Within DFT-PBEsol, perovskite-phase CaTiO$_3$ with Y occupying 1 of the Ti sites and F occupying 1 of the O sites in 8 formula units (lowest arrangement found, stress-free, space group P1, pseudocubic axes a ≤ b ≤ c, single domain at 0 K and fixed strain) (remark: the same calculation in r2SCAN+rVV10 missed its lab check; the cell is polar, so this may be a frozen ferroelectric's response; r2SCAN+rVV10 overestimates undoped CaTiO3's permittivity) is found to have an average static dielectric constant of 80.8, a static dielectric constant along a of 86.4, a static permittivity ε$_b$ of 77.1 and a total (ionic + electronic) dielectric constant in the c direction of 78.9. CaZrO$_3$ perovskite ((111) film at 0% biaxial strain, space group P21/c, pseudocubic axes a ≤ b ≤ c, single domain at 0 K and fixed strain) was studied in r2SCAN+rVV10 with PBEsol's Born charges and ε∞ (remark: not checked against measurements), where its average static dielectric constant equals 38.9, its static relative permittivity along the film normal equals 38.8, its static dielectric constant along a equals 53.4, its static permittivity ε$_b$ equals 31.7 and its total (ionic + electronic) dielectric constant in the c direction equals 31.7. Within DFT-HSE06, monoclinic (P21/c) ZrO2 with Y on 12.5% of the cation sites and F on 6.25% of the anion sites (stress-free, one quasi-random Zr28Y4O60F4 cell) is found to have a direction-averaged clamped-strain static permittivity of 18.4, a lowest eigenvalue of the clamped static dielectric tensor of 16.1, an intermediate principal static dielectric constant at constant strain of 19.2 and a greatest principal value of the static relative permittivity tensor at zero strain change of 19.9. Within DFT (LDA), polar orthorhombic (Pca21) ZrO2 with Mg on 3.12% of the cation sites and compensating vacancies on 1.56% of the O sites ((111) film at 0% biaxial strain, one quasi-random Zr31MgO63 cell) (remark: not checked against measurements) is found to have a direction-averaged clamped-strain static permittivity of 24.6, a κ along the surface normal of the film (static, fixed strain) of 25.1, a one third of the trace of the optical dielectric tensor of 5.41, a static relative permittivity ε$_r$ along the long axis a at constant strain of 21.0, a static dielectric constant along b at fixed strain of 26.3 and a clamped static relative permittivity along the polar axis c of 26.6. Within DFT-PBEsol, m-HfO$_2$ (P21/c) (clamped to the polar phase's (011) plane at -1% biaxial strain, in its own lowest orientation) (remark: not checked against measurements) is found to have a direction-averaged clamped-strain static permittivity of 21.8, a static permittivity normal to the film (at fixed strain, with its long axis at about 45° to the film's normal, its twofold axis in the film's plane and the normal within its acute angle) of 18.5, a one third of the trace of the optical dielectric tensor of 4.95, a lowest eigenvalue of the clamped static dielectric tensor of 16.1, an intermediate principal static dielectric constant at constant strain of 22.5 and a greatest principal value of the static relative permittivity tensor at zero strain change of 26.8. ZrO$_2$ in the tetragonal P42/nmc phase with 6.25% strontium and 6.25% molybdenum substitution on the cation sublattice (stress-free, one quasi-random Zr28Sr2Mo2O64 cell) was studied in DFT (LDA) (remark: the same calculation in r2SCAN+rVV10 missed its lab check), where its direction-averaged clamped-strain static permittivity equals 39.1, its lowest eigenvalue of the clamped static dielectric tensor equals 30.1, its intermediate principal static dielectric constant at constant strain equals 34.9 and its greatest principal value of the static relative permittivity tensor at zero strain change equals 52.2. Within DFT-PBEsol, polar orthorhombic (Pca21) Hf$_{0.5}$Zr$_{0.5}$O$_2$ with Si on 6.25% of the cation sites (stress-free, one quasi-random Hf15Zr15Si2O64 cell) is found to have a direction-averaged clamped-strain static permittivity of 26.3, a static relative permittivity ε$_r$ along the long axis a at constant strain of 20.0, a static dielectric constant along b at fixed strain of 29.0 and a clamped static relative permittivity along the polar axis c of 29.8. rutile-phase TiO$_2$ containing 1 Zn and 2 Ta in place of Ti atoms per 8 formula units (lowest arrangement found, stress-free, space group Imm2, the ideal rutile cell's axes a ≤ b, single domain at 0 K and fixed strain) was studied in r2SCAN+rVV10 with PBEsol's Born charges and ε∞ (remark: this method missed its lab check; functionals disagree on whether it's polar; the cell is polar, so this may be a frozen ferroelectric's response; undoped rutile TiO2 comes out much too soft), where its average static dielectric constant equals 182, its static dielectric constant along a equals 202, its static permittivity ε$_b$ equals 202 and its total (ionic + electronic) dielectric constant in the c direction equals 142. Within r2SCAN+rVV10 with PBEsol's Born charges and ε∞, rutile TiO2 with 2 Y for Ti and 2 Cl for O in 8 formula units (lowest arrangement found, stress-free, space group Imma, the ideal rutile cell's axes a ≤ b, single domain at 0 K and fixed strain) (remark: this method missed its lab check; undoped rutile TiO2 comes out much too soft) is found to have an average static dielectric constant of 60.0, a static dielectric constant along a of 70.5, a static permittivity ε$_b$ of 70.5 and a total (ionic + electronic) dielectric constant in the c direction of 39.0. ZrO$_2$ (polar orthorhombic, No. 29) doped with Sc and Mo on 6.25% and 3.12% of the cation sites respectively (stress-free, one quasi-random Zr29Sc2MoO64 cell) was studied in DFT-r2SCAN, where its direction-averaged clamped-strain static permittivity equals 27.8, its static relative permittivity ε$_r$ along the long axis a at constant strain equals 22.1, its static dielectric constant along b at fixed strain equals 30.0 and its clamped static relative permittivity along the polar axis c equals 31.5. Within DFT-PBEsol, t-phase ZrO$_2$ (space group P42/nmc) with 6.25 cation% Si (clamped to the polar phase's (111) plane at -3% biaxial strain, in its own lowest orientation, one quasi-random Zr30Si2O64 cell) (remark: the same calculation in r2SCAN+rVV10 missed its lab check; the tetragonal cell is distorted, and is tetragonal only on average) is found to have a direction-averaged clamped-strain static permittivity of 31.8, a static permittivity normal to the film at fixed strain, with its fourfold axis at about 55° to the film's normal of 33.7, a lowest eigenvalue of the clamped static dielectric tensor of 20.4, an intermediate principal static dielectric constant at constant strain of 34.1 and a greatest principal value of the static relative permittivity tensor at zero strain change of 40.8. Within DFT (LDA), the rutile phase of TiO$_2$ ((110) film clamped to the lattice of RhO2, space group Cmm2, the ideal rutile cell's axes a ≤ b, single domain at 0 K and fixed strain) (remark: the same calculation in r2SCAN+rVV10 missed its lab check; the cell is polar, so this may be a frozen ferroelectric's response; undoped rutile TiO2 comes out much too soft) is found to have an average static dielectric constant of 153, a static relative permittivity along the film normal of 211, a static dielectric constant along a of 156, a static permittivity ε$_b$ of 156 and a total (ionic + electronic) dielectric constant in the c direction of 147.